(110)-oriented Sb3Te2S2 surface in C2/m by r²SCAN+rVV10 (remark: perhaps lowered by a distortion) → surface energy 0.2 J/m2
Cs2MgCl4 (cesium magnesium chloride) in Pnma by HSE06 → calculated smallest direct band-gap energy Eg,dir 6.51 eV
Sr3AsCl3 in Pm-3m by r²SCAN+rVV10 → modulus of rigidity (G) 24 GPa, E 58 GPa
Hf3Cu3Sn3Sb in R3c by r²SCAN+rVV10 → modulus of rigidity (G) 65 GPa, E 166 GPa